r2SCAN+rVV10 with HSE06 band edges gives monoclinic BaSb2Se4 (P21/c) a p-type pinning level above the valence band edge of -0.13 eV and an n-type doping limit below the CBM of 0.43 eV.